Computed values

At the r2SCAN meta-GGA level, the recoil ejection of H from the surface of pristine Si(100) in the p(2×2) buckled-dimer reconstruction after an uptake of 3.4 HCl nm⁻² (hydrogen at a depth of 0.52 Å from the slab's highest atom, attached through 1 H–Si bond, recoiling perpendicularly outward, 0 K, 1.18 nm² cell) (remark: Bader's method divides the host's own bonds unreliably) shows a mean Bader charge of the Si bonded to it (before the kick) of 0.61 e.